Compound, Symmetry, System, Functional, Remark, Result
NbN, P-6m2, "vacancy-assisted Co migration, on the N sublattice, in a pair with one N vacancy", optB86b-vdW on r2SCAN geometries, the same calculation in r2SCAN missed its lab check; a lower path may be missing, Ea for diffusion at constant cv 1.80 eV
amorphous In-Ga-Zn-O (In:Ga:Zn = 2:1:3), -, "O atom (bonded to 1 Ga and 3 Zn; 3.42 Å from the defect) at an O vacancy (charge 0; the missing O was bonded to 1 In and 2 Zn; nearest metals In at 1.2 Å, Zn at 2.3 Å, Zn at 2.4 Å, In at 3.0 Å and Zn at 3.1 Å)", LAK on r2SCAN geometries, such values missed their lab check; a learned potential made the glass; includes a lasting rearrangement of the glass, ¹⁷O C_Q 3.39 MHz
clean TiN(100) surface, -, "reaction Ru(chd)(CO)3 → C9H7O3Ru* + H* (by C-H scission, on the surface's metal atoms; Ru(chd)(CO)3 = tricarbonyl(1,3-cyclohexadiene)ruthenium), 1.16 nm² surface unit cell, gas-phase pressure of 10 Pa", transition-state theory on r2SCAN+rVV10, this method missed its lab check on sticking probabilities; a higher saddle may lie on the way, "Arrhenius activation energy of the reaction from the adsorbed state at 250 °C 1.13 eV; base-10 logarithm of the Arrhenius A factor for reaction from the adsorbed precursor state in s⁻¹ at 250 °C 14.6; log k (base 10, k in s⁻¹) for the surface reaction from the adsorbed state at 250 °C 3.7; base-10 logarithm of the reverse rate coefficient in s⁻¹ at 250 °C 4.6; log10 of the reaction probability per impingement at T = 250 °C -1.7"
amorphous In-Ga-Zn-O (In:Ga:Zn = 10:1:1), -, "O atom (bonded to 4 In; 2.47 Å from the defect) at an O vacancy (charge +2; the missing O was bonded to 3 In and 1 Zn; nearest metals In at 2.5 Å, In at 2.5 Å, In at 2.6 Å, Zn at 2.7 Å and In at 3.3 Å)", LAK on r2SCAN geometries, such values missed their lab check; a learned potential made the glass, ¹⁷O C_Q 2.57 MHz